DFT results

| Compound | Case | Functional | Remark | Result |
|---|---|---|---|---|
| amorphous In-Ga-Zn oxide (In:Ga:Zn = 2:1:2) | O atom (bonded to 2 In, 1 Ga and 1 Zn; 3.85 Å from the defect) at an O vacancy (charge +2; the missing O was bonded to 2 In, 1 Ga and 1 Zn; nearest metals Ga at 2.1 Å, Zn at 2.4 Å, In at 2.4 Å, In at 2.6 Å and Ga at 3.2 Å) | r2SCAN | such values missed their lab check; a learned potential made the glass | ¹⁷O C_Q -1.86 MHz; η (EFG) 0.24 |
| amorphous In-Ga-Zn oxide (In:Ga:Zn = 4:2:3) | O atom (bonded to 2 In and 1 Zn; 3.55 Å from the defect) at interstitial H (charge +1; as a hydroxyl; nearest metals Zn at 2.4 Å, Zn at 2.5 Å, Ga at 2.6 Å, In at 2.7 Å and In at 2.8 Å) | HSE06 on r2SCAN geometries | such values missed their lab check; a learned potential made the glass | ¹⁷O C_Q -5.93 MHz |
| am-InGaZnO4 | O atom (bonded to 1 Ga and 3 Zn at 1.87 to 2.15 Å), quenched structure 2, no defects | HSE06 on r2SCAN geometries | such values missed their lab check; a learned potential made the glass | ¹⁷O C_Q 2.66 MHz |
| amorphous In-Ga-Zn oxide (In:Ga:Zn = 2:2:1) | O atom (bonded to 2 In and 1 Ga at 1.84 to 2.13 Å), defect-free, quenched sample 3 | LAK on r2SCAN geometries | such values missed their lab check; a learned potential made the glass | ¹⁷O C_Q 3.47 MHz |